DFT results

PET-MAD (a learned potential) gives a Σ5 twist (100) grain boundary in Cu with its roomy atom taken out and S for its tight atom an energy of segregation per defect of -0.594 eV and an excess volume of 0.938 Å.
r²SCAN (VASP, relaxed, k points: 4, spin orbit: False) gives As_Si at the a-Pt₀.₅₀Si₀.₅₀/Si contact (plane 4, site 1, 4 Si neighbours, sample 3) a segregation energy relative to the bulk of -0.689 eV, a change in n-type Schottky barrier height of -0.937 eV and a ΔV on dopant incorporation of 1.83 Å^3.
r2SCAN predicts that In_Si at the a-Ti₀.₅₀Si₀.₅₀/Si contact (plane 5, site 1, 4 Si neighbours, sample 10) has a ΔV on dopant incorporation of 5.88 Å^3, a residual energy E_res after removing the dopant of 0.00074 eV and an absolute residual volume change after dopant removal of 0.26 Å^3.
r²SCAN (VASP, on a learned potential's structure, coarse mesh) predicts that a (10-13) grain boundary in Ru has a grain boundary energy of 0.89 J/m^2.
r²SCAN (VASP, unrelaxed) gives Al for Si in the film (site 3, with 3 Ti, 1 Ge and 2 Si as neighbours) at a contact of amorphous Ti0.50(Si,Ge)0.50 on Si0.5Ge0.5, sample 17 a segregation energy relative to the bulk of -0.654 eV and a change in n-type Schottky barrier height of 0.089 eV.
r2SCAN predicts that P_Si at the a-Ti₀.₃₃Si₀.₆₇/Si contact (plane 5, site 1, 4 Si neighbours, sample 1) has a ΔV on dopant incorporation of -0.693 Å^3, a residual energy E_res after removing the dopant of 0.0010 eV and an absolute residual volume change after dopant removal of 0.21 Å^3.
PET-MAD (a learned potential) predicts that O2 on Os(0001), with oxygen at 3/4 ML has an O₂ dissociation activation energy E_a of 0.00 eV and an O₂ dissociative adsorption energy E_ads of -4.69 eV.
r²SCAN (CP2K, on a learned potential's structure) predicts that the Mo Σ5(310) GB with C_i (site 1) + S_Mo (tight site) has a RA product of 1.781 fΩ m².